First-principles data

When cubic Cs6OTe2 (Fm-3m) is calculated with DD-r2SCANH, the calculated minimum vertical band gap is 3.294 eV.
We ran N12-SX on FrCsAgAlCl6 (F-43m) and found that its calculated minimum vertical band gap is 3.628 eV.
When Zn3WN4 (I-42m) (-2% biaxial strain in the (100) plane) is calculated with DFT-PBEsol, the calculated minimum vertical band gap is 2.207 eV.
When rhombohedral Al2CO (aluminum monoxycarbide) (R-3m) ((11-20) biaxial strain, ε = +1%) is calculated with TPSS, the calculated minimum vertical band gap is 0.610 eV.
When monoclinic AgBrHI (Pm) is calculated with DFT-HSE06, the calculated minimum vertical band gap is 2.829 eV.
We ran N12 on InAlSb2 (P3m1) (-2.25% biaxial strain in the (0001) plane, other dimensions held) and found that its calculated minimum vertical band gap is 0.529 eV.
We ran B3LYP on ZnCN2 (R-3m) (-1.6% biaxial strain in the (11-20) plane) and found that its calculated minimum vertical band gap is 5.126 eV.
When rhombohedral Al2GaIn2Sb5 (R3m) (P = 1 GPa) is calculated with HSE12, the calculated minimum vertical band gap is 0.890 eV.
We ran HISS on tetragonal As2HfNiSr (I-4m2) and found that its calculated minimum vertical band gap is 0.920 eV.
We ran GW (G0W0 from HSE06) on orthorhombic AlAsInSb (Pmm2) and found that its calculated minimum vertical band gap is 1.057 eV.
We ran HSEsol on MgCaO2 (Pmmn) and found that its calculated minimum vertical band gap is 5.801 eV.
We ran DFT-PBEsol on Pb8S3SeTe4 (R-3m) and found that its calculated minimum vertical band gap is 0.397 eV.